DFT results

## titanium molybdenum aluminum carbide Ti₃Mo₂Al₂C₃ [R3m], neutral V_Al (next to 6 Al and 6 Ti), 40 atoms per supercell, pure elements as reference
SevenNet-0 (machine-learned potential) results
defect formation energy: 2.33 eV

## Pt₅PdCu₆ intermetallic [P2/m], (001) surface, d_slab = 19.5 Å
r2SCAN results
surface formation energy: 1.59 J m⁻²

## L12 PtFe₃ [Pm-3m], Sn_Pt, 1-in-8 replacement
BEEF-vdW results
density of states N(E) averaged over approximately E_F ± 0.4 eV: 1.086 states/eV per atom
spin polarisation near the Fermi level: -42.28 %
maximum atom-resolved spin moment: 2.579 μ_B

## barium indium bismuth antimonide Ba₃In₂Bi₃Sb [Cm]
r2SCAN results
volume: 38.6 Å³/atom

## tantalum niobium tungsten carbide Ta₂NbWC₂ [P3m1], (11-20) surface, d_slab = 7.7 Å
vdW-DF3-opt2 results
workfunction: 4.03 eV

## laurionite-type BaHOCl, neutral Hᵢ, supercell of 32 atoms
r2SCAN results
computed largest E_g near the Fermi energy: 4.846 eV
computed energy separation between the highest filled and lowest empty states: 0.492 eV

## indium gallium aluminum oxide InGaAl₂O₆ [C2/c], (001) surface, d_slab = 10.4 Å
r2SCAN results
E_vac − E_CBM: 4.95 eV

## (010) Hg₂CdSTe₂ surface [Cmc2₁], d_slab = 7.7 Å
PBEsol results
computed band-gap energy: 0.92 eV

## vanadium molybdenum niobium sulfide VMoNbS₆, neutral Vac_S (next to 2 Mo and 1 V) in a sheet, supercell of 27 atoms
r2SCAN+rVV10 results
workfunction: 5.86 eV

## Ti₂VMo₂ intermetallic [R-3m], Ta_Ti, 1-in-14 replacement
optPBE-vdW results
remark: doubtful: it includes the strain energy of another functional's geometry
substitution energy: 0.06 eV

## (100) La₂SrS₂F₄ surface [I4/mmm], d_slab = 6.0 Å
HSE06 results
surface formation energy: 0.87 J m⁻²

## IrRh₂Pt₁₂ intermetallic [I4/m]
r2SCAN results
calculated density: 20.14 g/cm^3
mean nearest-neighbour (NN) spacing: 2.757 Å
length of lattice vector a: 6.204 Å
unit-cell parameter c: 11.73 Å
Rh–neighbour distance averaged over the 12 closest atoms: 2.769 Å
Ir–neighbour distance averaged over the 12 closest atoms: 2.764 Å